Simulation summary

Pb2Mg4SSe5 [P3m1] was studied in PBEsol, where its theoretical electronic band gap equals 1.1 eV.
Within r2SCAN+D3(BJ), Ba3GeAlSn2 [Imm2] (-3% uniaxial strain along [100]) is found to have a density of electronic states g(E) within roughly 0.2 eV on either side of the Fermi level of 0.487 states/eV per atom, a total energy per atom referenced to zero strain of 6.695 meV per atom and a tension-positive uniaxial stress of -2.079 GPa.
Within PBEsol, Ba3SSe2 [Immm] (+1.5% shear strain between [001] and [100]) is found to have a theoretical minimum direct band gap of 2.022 eV.
Within PBEsol, RuBi2 [Fm-3m] (remark: without LO-TO splitting) is found to have a highest phonon wavenumber at q = 0 (without LO–TO splitting) of 142 cm⁻¹.
Within PET-OMAD-S (machine-learned potential), Ta5Nb2 [I4/mmm] (-3% biaxial strain in the (001) plane) is found to have an average volume per atom of 17 A^3/atom.
SnSi2C2 [R3m] was studied in r2SCAN+rVV10, where its formation energy per atom equals 0.3 eV/atom.
CuAu2In2 [P-3m1] was studied in PBEsol, where its average volume per atom equals 19 A^3/atom.
Within PET-OMat-S (machine-learned potential), Ti2Pb3 [Fdd2] is found to have an average volume per atom of 24 A^3/atom.